Compound & Space group & System & Functional & Remark & Ionization energy [eV] & measured \\
\hline
rhombohedral TiSiC$_2$ & R3m, no. 160 & (11-20) surface plane, d$_{slab}$ = 4.8 Å & GGA-PBEsol & - & 4.22 & - \\
Al2PAs & R3m & (11-20) surface, 4.0 Å film & GGA-PBE & - & 5.84 & - \\
monoclinic InGa$_3$Se$_4$ & Cm, no. 8 & isolated sheet, layer count 1 & RPBE+D3 & doubtful & 5.76 & - \\
zinc-blende SnC & - & (110) surface plane, H-capped slab of thickness 9.0 Å & DFT-LDA & - & 4.69 & - \\
double perovskite Sr$_2$MgWO$_6$ & I4/m, no. 87 & (100) surface plane, d$_{slab}$ = 11.1 Å & GGA-PBEsol & - & 5.47 & - \\
monoclinic ZnTiMoO$_6$ & Cm, no. 8 & (010) surface plane, d$_{slab}$ = 5.5 Å & GGA-PBE & - & 7.22 & - \\
hexagonal TiO$_2$ & P6$_2$22, no. 180 & (10-11) surface plane, d$_{slab}$ = 7.8 Å & GGA-PBEsol & - & 7.91 & TiO2 (anatase, I41/amd): ionisation energy 7.3 eV (valence band maximum relative to vacuum) \\
hexagonal-diamond Ge & P6$_3$/mmc, no. 194 & (11-20) surface plane, H-capped slab of thickness 8.0 Å & DFT-LDA & - & 4.77 & - \\